rhombohedral perovskite LaGaO3, +1.5% biaxial strain in the (0001) plane by GGA-PBE (remark: without LO-TO splitting) -> highest-frequency Γ mode without LO–TO splitting 638 cm-1
Cu2InAlO4 (space group #164) by SevenNet-0 (machine-learned potential) (remark: without LO-TO splitting) -> highest-frequency Γ mode without LO–TO splitting 741 cm-1